DFT results

formula  method  remark  result
a single Ti adatom on Cu(110)  transition-state theory on r2SCAN+rVV10  this method missed its lab check on barriers; the adatom is metastable, as it's lower once it enters or rearranges the surface; the prefactor is assumed, and may be tenfold off  exchange rate per path with a surface atom at 25 °C 2.9e+07 s⁻¹; exchange rate per path with a surface atom at 100 °C 2.9e+08 s⁻¹; exchange rate per path with a surface atom at 250 °C 3.9e+09 s⁻¹; exchange rate per path with a surface atom at 400 °C 1.7e+10 s⁻¹
single ruthenium adatom on ruthenium (0001) with lead on a quarter of the top-layer lattice sites  transition-state theory on r2SCAN+rVV10 with PBEsol's prefactor  not checked against measurements; the adatom is metastable, as it's lower once it enters or rearranges the surface; the program warned about an electronic state; the slab's magnetism may be an artefact; the added element's arrangement is assumed; the prefactor is assumed, and may be tenfold off  exchange rate per path with a surface atom at 25 °C 2.8e-09 s⁻¹; exchange rate per path with a surface atom at 100 °C 5e-05 s⁻¹; exchange rate per path with a surface atom at 250 °C 3.6 s⁻¹; exchange rate per path with a surface atom at 400 °C 1700 s⁻¹
single molybdenum adatom on molybdenum (110) with chromium on a quarter of the top-layer lattice sites  transition-state theory on r2SCAN+rVV10 with PBEsol's prefactor  not checked against measurements; the added element's arrangement is assumed; the prefactor is assumed, and may be tenfold off  exchange rate per path with a surface atom at 25 °C 3.3e-23 s⁻¹; exchange rate per path with a surface atom at 100 °C 3.3e-16 s⁻¹; exchange rate per path with a surface atom at 250 °C 3e-08 s⁻¹; exchange rate per path with a surface atom at 400 °C 0.00080 s⁻¹
single Mo adatom on Ta(110) with 0.25 ML Ir substituted into the top layer  transition-state theory on RPBE with r2SCAN+rVV10's prefactor  not checked against measurements; the added element's arrangement is assumed; the prefactor is assumed, and may be tenfold off  exchange rate per path with a surface atom at 25 °C 1.1e-07 s⁻¹; exchange rate per path with a surface atom at 100 °C 0.0010 s⁻¹; exchange rate per path with a surface atom at 250 °C 36 s⁻¹; exchange rate per path with a surface atom at 400 °C 12000 s⁻¹
single Rh adatom on the Rh(110) surface  transition-state theory on RPBE with PBEsol's prefactor  the same calculation in r2SCAN+rVV10 missed its lab check on barriers; functionals disagree on its spin; the prefactor is assumed, and may be tenfold off  exchange rate per path with a surface atom at 25 °C 0.11 s⁻¹; exchange rate per path with a surface atom at 100 °C 49 s⁻¹; exchange rate per path with a surface atom at 250 °C 49000 s⁻¹; exchange rate per path with a surface atom at 400 °C 2.2e+06 s⁻¹
individual W adatom on a one-atom-thick Pd overlayer lattice-matched to its W(110) substrate  transition-state theory on PBEsol with r2SCAN+rVV10's prefactor  not checked against measurements; the added element's arrangement is assumed; the prefactor is assumed, and may be tenfold off  exchange rate per path with a surface atom at 25 °C 1.2e+10 s⁻¹; exchange rate per path with a surface atom at 100 °C 4.2e+10 s⁻¹; exchange rate per path with a surface atom at 250 °C 1.7e+11 s⁻¹
single Ru adatom on Co(0001) with 0.25 ML Ge substituted into the top layer  transition-state theory on r2SCAN+rVV10 with RPBE's prefactor  not checked against measurements; functionals disagree on its spin; the added element's arrangement is assumed; the prefactor is assumed, and may be tenfold off  exchange rate per path with a surface atom at 25 °C 9.4 s⁻¹; exchange rate per path with a surface atom at 100 °C 1600 s⁻¹; exchange rate per path with a surface atom at 250 °C 570000 s⁻¹; exchange rate per path with a surface atom at 400 °C 1.5e+07 s⁻¹
single iridium adatom on iridium (111) with gold on a quarter of the top-layer lattice sites  transition-state theory on RPBE with r2SCAN+rVV10's prefactor  not checked against measurements; the added element's arrangement is assumed; the prefactor is assumed, and may be tenfold off  exchange rate per path with a surface atom at 25 °C 4.4e-08 s⁻¹; exchange rate per path with a surface atom at 100 °C 0.00042 s⁻¹; exchange rate per path with a surface atom at 250 °C 14 s⁻¹; exchange rate per path with a surface atom at 400 °C 4700 s⁻¹
single Al adatom on the Al(110) surface  transition-state theory on r2SCAN+rVV10  this method missed its lab check on barriers; the prefactor is assumed, and may be tenfold off  exchange rate per path with a surface atom at 25 °C 46 s⁻¹; exchange rate per path with a surface atom at 100 °C 7500 s⁻¹; exchange rate per path with a surface atom at 250 °C 2.5e+06 s⁻¹; exchange rate per path with a surface atom at 400 °C 6.2e+07 s⁻¹